{"compound": "CoFeP(210) surface", "space_group": "Pnma, #62", "method": "r2SCAN meta-GGA", "surface energy σ [J/m2]": 1.65}
{"compound": "chalcopyrite As2MgSi(116) surface", "space_group": "I-42d, #122", "method": "r2SCAN meta-GGA", "surface energy σ [J/m2]": 0.86}
{"compound": "As2Bi4Cd3(001) surface", "space_group": "P-1, #2", "method": "r2SCAN+rVV10", "surface energy σ [J/m2]": 0.46}
{"compound": "Cu9Si4Sr(112) surface", "space_group": "I4/mcm, #140", "method": "r2SCAN meta-GGA", "surface energy σ [J/m2]": 1.50}
{"compound": "CuF6Na3(11-23) surface", "space_group": "R-3, #148", "method": "r2SCAN+U+rVV10", "remark": "may be polar", "surface energy σ [J/m2]": 0.68}
{"compound": "KP2S6Sb(001) surface", "space_group": "P2_1, #4", "method": "r2SCAN+rVV10", "surface energy σ [J/m2]": 0.29}
{"compound": "HfN4Zr3(100) surface", "space_group": "Pm-3m, #221", "method": "r2SCAN+rVV10", "surface energy σ [J/m2]": 1.91}
{"compound": "Ti4SiN3", "space_group": "P63/mmc", "system": "(10-11) surface", "method": "r2SCAN meta-GGA", "surface energy σ [J/m2]": 1.93}
{"compound": "C4HfNb5(11-1) surface", "space_group": "C2/m, #12", "method": "r2SCAN meta-GGA", "surface energy σ [J/m2]": 2.62}
{"compound": "L10 FeNi(201) surface", "space_group": "P4/mmm, #123", "method": "r2SCAN meta-GGA", "surface energy σ [J/m2]": 2.56}
{"compound": "NbO7Sm3(101) surface", "space_group": "Cmcm, #63", "method": "r2SCAN meta-GGA", "surface energy σ [J/m2]": 0.96}
{"compound": "As3NaZn4(10-11) surface", "space_group": "R-3m, #166", "method": "r2SCAN meta-GGA", "surface energy σ [J/m2]": 0.48}
{"compound": "AgCd2InS4", "space_group": "Pmn21", "system": "(010) surface", "method": "r2SCAN+rVV10", "surface energy σ [J/m2]": 0.51}
{"compound": "RuSc3Si3(001) surface", "space_group": "Pnma, #62", "method": "r2SCAN+rVV10", "surface energy σ [J/m2]": 1.69}
{"compound": "TaNi7", "space_group": "P-6m2", "system": "(10-10) surface", "method": "r2SCAN meta-GGA", "surface energy σ [J/m2]": 2.33}
{"compound": "MoTi3V(100) surface", "space_group": "P2_1/m, #11", "method": "r2SCAN meta-GGA", "surface energy σ [J/m2]": 2.16}
{"compound": "HfMoNi6(20-21) surface", "space_group": "P-6m2, #187", "system": "no spin", "method": "r2SCAN meta-GGA", "surface energy σ [J/m2]": 2.50}
{"compound": "LiMgSb(210) surface", "space_group": "F-43m, #216", "method": "r2SCAN meta-GGA", "surface energy σ [J/m2]": 0.33}
{"compound": "Rh3SrZn2(20-21) surface", "space_group": "P6/mmm, #191", "method": "r2SCAN+rVV10", "surface energy σ [J/m2]": 1.72}
{"compound": "Ho6Ni2Ga", "space_group": "Immm", "system": "(011) surface, no spin", "method": "r2SCAN meta-GGA", "surface energy σ [J/m2]": 1.22}
{"compound": "MoN3Na3(11-1) surface", "space_group": "Cc, #9", "method": "r2SCAN meta-GGA", "surface energy σ [J/m2]": 0.82}
{"compound": "CrN2Ti(10-14) surface", "space_group": "R-3m, #166", "method": "r2SCAN+rVV10", "surface energy σ [J/m2]": 1.81}
{"compound": "β-Ta", "space_group": "P42/mnm", "system": "(001) surface", "method": "r2SCAN meta-GGA", "surface energy σ [J/m2]": 2.76, "lab value": "Ta (bcc, Im-3m): mean surface energy 2.8 J/m²"}
{"compound": "BeCdP4Sn2(121) surface", "space_group": "I-4, #82", "method": "r2SCAN meta-GGA", "surface energy σ [J/m2]": 0.78}
{"compound": "W2BeB", "space_group": "Amm2", "system": "(001) surface", "method": "r2SCAN meta-GGA", "surface energy σ [J/m2]": 3.08}
{"compound": "LiNi4O5(31-2) surface", "space_group": "C2/m, #12", "method": "r2SCAN meta-GGA", "surface energy σ [J/m2]": 0.93}
{"compound": "Ga7LiSr2(001) surface", "space_group": "P-4m2, #115", "method": "r2SCAN meta-GGA", "surface energy σ [J/m2]": 0.69}
{"compound": "BiCaO3(10-2) surface", "space_group": "P2_1/c, #14", "method": "r2SCAN+rVV10", "surface energy σ [J/m2]": 0.97}
{"compound": "PbSe48Si23(11-1) surface", "space_group": "C2, #5", "method": "r2SCAN+rVV10", "surface energy σ [J/m2]": 0.12}
{"compound": "Ag4CdSi2S7", "space_group": "Cc", "system": "(100) surface", "method": "r2SCAN meta-GGA", "surface energy σ [J/m2]": 0.37}
{"compound": "Al6Mg4O12S(310) surface", "space_group": "I-43m, #217", "method": "r2SCAN meta-GGA", "surface energy σ [J/m2]": 1.65}
{"compound": "Gd3O36Ta12Y(110) surface", "space_group": "Cm, #8", "method": "r2SCAN meta-GGA", "surface energy σ [J/m2]": 1.29}